Simulation summary

## Ti3Cr2C2N3 (space group I4mm, tetragonal)
GGA-PBEsol results
density of states within about 0.2 eV of the Fermi energy: 0.512 states/eV per atom
spin polarisation of the electronic states near the Fermi level: 16.15 %
maximum local spin moment: 2.302 μ_B

## Al (space group Im-3m, cubic)
r²SCAN results
density of states within about 0.2 eV of the Fermi energy: 0.385 states/eV per atom
average band velocity magnitude at E_F: 16.67 10⁵ m/s

## WNi2Zn3 (space group P4/mmm, tetragonal)
GGA-PBEsol results
density of states within about 0.2 eV of the Fermi energy: 0.434 states/eV per atom
isotropic shear modulus μ (Hill approximation): 73.32 GPa
Young's modulus (Voigt–Reuss–Hill average): 194.4 GPa
C11: 326.3 GPa
C12: 96.69 GPa
C13: 156.2 GPa

## TaNbCo2Ag4 (space group P-4m2)
AM05 results
density of states within about 0.2 eV of the Fermi energy: 0.977 states/eV per atom

## HfTaSnTe6 (space group P3m1), -1.5% uniaxial strain along [1-100]
r2SCAN+D3(BJ) results
density of states within about 0.2 eV of the Fermi energy: 0.429 states/eV per atom
E(ε) − E(0): 1.410 meV/atom
uniaxial stress (tension positive): -1.043 GPa

## TiRu2MoN4 (space group P-3m1, trigonal)
BLYP results
density of states within about 0.2 eV of the Fermi energy: 0.839 states/eV per atom

## Hf3Ru4Zn (space group R-3m)
LDA results
density of states within about 0.2 eV of the Fermi energy: 0.486 states/eV per atom

## U2Ta (space group P6/mmm, hexagonal)
HSE results
density of states within about 0.2 eV of the Fermi energy: 0.938 states/eV per atom
average band velocity magnitude at E_F: 3.485 10⁵ m/s

## Nb (space group Im-3m, cubic), [110]–[001] shear strain: +5.4%
MS1 results
density of states within about 0.2 eV of the Fermi energy: 1.492 states/eV per atom
average band velocity magnitude at E_F: 5.654 10⁵ m/s

## RhAgNiAl5 (space group P3m1), at 4 GPa
SCAN results
density of states within about 0.2 eV of the Fermi energy: 0.216 states/eV per atom

## NbWGe2Si2 (space group C2/m, monoclinic), -0.8% (001) biaxial strain
GGA-PBEsol results
density of states within about 0.2 eV of the Fermi energy: 0.266 states/eV per atom
E(ε) − E(0): 2.437 meV/atom
mean in-plane stress (negative in compression): -3.218 GPa

## Ta4RhNi (space group I422), on the lattice of Ta4RhSn
optB86b-vdW results
density of states within about 0.2 eV of the Fermi energy: 0.986 states/eV per atom